Crystal  Space group  System  Method  min. optical phonon freq. at Γ (imag. as negative) [cm-1]
Sn2PbSi5  Cm, monoclinic  -  DFT-PBE  43.05
NiSi2  Fm-3m, cubic  uniaxial strain ∥ [001]: -1.5%  GFN1-xTB (tight binding)  172.4
alpha-Ti  P63/mmc, hexagonal  ε_biax = +0.8% in the (0001) plane  GFN1-xTB (tight binding)  153.2
Na2Li2Se3O  P3m1, trigonal  -  MACE-MPA-0+D3(BJ) (machine-learned potential)  -204.9